First-principles data

According to r²SCAN+rVV10, the (11-26) surface of TiGeSb2S6 (P6322) (remark: perhaps lowered by a distortion) has a surface formation energy of 0.25 J m⁻².
According to r2SCAN, a (100)-oriented surface of Ti₈MnPd₃In₄ intermetallic (P4/mmm) has a surface formation energy of 1.61 J m⁻².
At the r2SCAN level, the (001) surface of alpha-PbO2-type GeO2 (Pbcn) shows a surface formation energy of 1.53 J m⁻².
According to r2SCAN, a (202̄1)-oriented surface of Ti₂Mn₃Al intermetallic (P6₃/mmc) has a surface formation energy of 2.02 J m⁻².